| Compound | Space group | Case | Functional | Remark | Result |
|---|---|---|---|---|---|
| C3Ge2HfSi4 | Cm | - | r2SCAN meta-GGA | - | D(E) averaged from about 0.2 eV below to about 0.2 eV above EF 0.167 states/eV per atom |
| Cu2AgB | R3m | - | HSE06 hybrid DFT | doubtful: the k-mesh, or the interpolation on it, may be too coarse | D(E) averaged from about 0.2 eV below to about 0.2 eV above EF 0.292 states/eV per atom; average Fermi velocity 5.154 10⁵ m/s |
| TiS | P-6m2 | - | revTPSS | - | D(E) averaged from about 0.2 eV below to about 0.2 eV above EF 0.168 states/eV per atom; average Fermi velocity 2.293 10⁵ m/s |
| ScHf4Ti | Amm2 | - | TM | - | D(E) averaged from about 0.2 eV below to about 0.2 eV above EF 0.729 states/eV per atom |
| Cu2GeHgSe2Te2 | Fmm2 | (010) in-plane biaxial strain of -1.6% | r2SCAN+SOC | - | D(E) averaged from about 0.2 eV below to about 0.2 eV above EF 0.046 states/eV per atom |
| ordered Hf0.5Zr0.5S1.5Te0.5 | P3m1 | - | HSE06+D3(BJ) | - | D(E) averaged from about 0.2 eV below to about 0.2 eV above EF 0.155 states/eV per atom |
| AuTa | Pmma | - | r2SCAN meta-GGA | - | D(E) averaged from about 0.2 eV below to about 0.2 eV above EF 0.688 states/eV per atom; average Fermi velocity 4.962 10⁵ m/s; ħω_p (directional average) 5.579 eV; direction-averaged ρλ 9.017 10⁻¹⁶ Ω m² |
| Ru4RhPt | P-6m2 | - | LDA+SOC | - | D(E) averaged from about 0.2 eV below to about 0.2 eV above EF 1.014 states/eV per atom |
| Bi2O2Te | I4/mmm | +1.6% biaxial strain in the (001) plane, other dimensions held | DFT-LDA | - | D(E) averaged from about 0.2 eV below to about 0.2 eV above EF 0.074 states/eV per atom |
| RuTa4W | P4/mmm | - | r2SCAN meta-GGA | - | D(E) averaged from about 0.2 eV below to about 0.2 eV above EF 0.482 states/eV per atom; ħω_p (directional average) 5.425 eV; ħω_p,ab 5.983 eV; Drude plasma frequency for light polarized along c 4.086 eV; direction-averaged ρλ 11.27 10⁻¹⁶ Ω m²; ρλ figure of merit for basal-plane transport 8.958 10⁻¹⁶ Ω m² |
| FI3K2V | Immm | - | AM05 | - | D(E) averaged from about 0.2 eV below to about 0.2 eV above EF 0.395 states/eV per atom; spin polarization ratio near the Fermi energy 100 %; maximum local spin moment 2.858 μB |
| B2 rhodium aluminide | - | (111) in-plane biaxial strain of +1% | optPBE-vdW | - | D(E) averaged from about 0.2 eV below to about 0.2 eV above EF 0.354 states/eV per atom; average Fermi velocity 4.862 10⁵ m/s; strain energy 2.706 meV per atom; average in-plane stress (tensile positive) 3.394 GPa |
| AuSr2 | Pnnm | (010) in-plane biaxial strain of +1.2% | r2SCAN meta-GGA | - | D(E) averaged from about 0.2 eV below to about 0.2 eV above EF 0.593 states/eV per atom; strain energy 1.160 meV per atom; average in-plane stress (tensile positive) 0.318 GPa |
| Ag5La | P6/mmm | - | optB88-vdW | - | D(E) averaged from about 0.2 eV below to about 0.2 eV above EF 0.631 states/eV per atom |
| InPbSb2 | R-3m | - | OFR2 | - | D(E) averaged from about 0.2 eV below to about 0.2 eV above EF 0.569 states/eV per atom; average Fermi velocity 8.767 10⁵ m/s |
| CGe3PbSi3 | Amm2 | (010) in-plane biaxial strain of +1.5% | HSE12s | - | D(E) averaged from about 0.2 eV below to about 0.2 eV above EF 0.218 states/eV per atom; strain energy 2.941 meV per atom; average in-plane stress (tensile positive) 1.630 GPa |